First-principles data

Fm-3m Al(100) on Cmc21 BaZnF4(010) was studied in r2SCAN+rVV10, where its shortest distance across equals 2.02 Å and its interface dipole equals 1.62 eV.
Within r2SCAN+rVV10 with HSE06 band edges, RuP2(010) on top of FeAs2(010), lattice match 3 is found to have a valence offset (film less substrate) of 0.0259 eV and a conduction offset (film less substrate) of -0.252 eV.
TaO2(100) on top of Ag(111) was studied in r2SCAN+rVV10, where its work of separation equals 0.613 J/m², its shortest distance across equals 2.43 Å and its contact potential equals -0.195 eV.
Within r2SCAN+rVV10 with HSE06 band edges, a Ti2CCl2 contact to monolayer WS2 (remark: this method failed a lab check: a barrier's change between two contacts, against spectra) is found to have an electron barrier of 0.926 eV and a hole barrier of 1.14 eV.
Xe(110) on top of RuAl2(111) was studied in r2SCAN+rVV10 with HSE06 band edges, where its valence offset (film less substrate) equals -4.10 eV and its conduction offset (film less substrate) equals 2.27 eV.
CaGa4O7(100) on top of PdSe2(001) was studied in r2SCAN+rVV10 with HSE06 band edges, where its valence offset (film less substrate) equals -1.93 eV.
Within r2SCAN+rVV10, CrB4(101) on top of Hf5Si3(10-10) is found to have a work of separation of 3.97 J/m², a shortest distance across of 2.32 Å and a contact potential of 1.62 eV.
Sb2S3(100) on top of FeS2(100) was studied in r2SCAN+rVV10, where its work of separation equals 0.419 J/m², its shortest distance across equals 2.40 Å and its interface dipole equals -0.192 eV.